Calculated properties

TaWS4 [Pmma, no. 51], 2D sheet, layer count 4
functional: PBE+rVV10L
work function: 5.88 eV

CrPSe4 [C2/m, no. 12], 2D sheet, layer count 2
functional: rev-vdW-DF2
work function: 5.38 eV

Ti3Sn [Pm-3m, no. 221], (111) facet, 7.2-Å-thick slab
functional: GGA-PBE
work function: 4.20 eV

RuPb2 [P4_2/mnm, no. 136], (100) facet, 10.1-Å-thick slab
functional: GGA-PBEsol
work function: 3.96 eV

CoNiSi4 [R-3m, no. 166], (11-20) facet, 5.7-Å-thick slab
functional: GGA-PBEsol
work function: 4.93 eV

cementite-type Pd3P, (010) facet, 7.4-Å-thick slab
functional: GGA-PBEsol
work function: 4.85 eV

AuCu I, (110) facet, 12.1-Å-thick slab
functional: RPBE
work function: 4.24 eV

Fe5Ni2 [C2/m, no. 12], (100) facet, 12.2-Å-thick slab
functional: GGA-PBEsol
work function: 4.74 eV

TiFe, (110) film, about 8 Å thick, with Ru for the outermost Fe
functional: GGA-PBEsol
work function: 4.77 eV

NiFe [C2/m, no. 12], (001) facet, 4.3-Å-thick slab
functional: r²SCAN
work function: 4.15 eV

face-centered cubic Li, (110) facet, 9.2-Å-thick slab
functional: GGA-PBEsol
work function: 3.08 eV
experiment: Li (phase not stated): work function = 2.9 eV (relatively uncertain value, field emission)

PdNiAgIn2 [P3m1], (11-20) surface, 8.7 Å film
functional: PW91
work function: 4.17 eV

MoReS4 [C2/m], sheet, 1 layer
functional: PBE+D3(BJ)
work function: 4.48 eV

NiAs-type TiS, (10-10) facet, 13.8-Å-thick slab
functional: r²SCAN
work function: 3.95 eV

PtPb4 [P4/nbm, no. 125], (101) facet, 6.7-Å-thick slab
functional: GGA-PBE
work function: 3.88 eV

KHg2, (110) film, about 11 Å thick
functional: vdW-DF-cx
work function: 2.88 eV